DFT results

| compound | space group | method | density of states at the Fermi energy [per eV per atom] |
|---|---|---|---|
| CaNiPd | Imma | r²SCAN | 0.65 |
| Hf4Ni3Pt | Pmm2 | r²SCAN | 0.55 |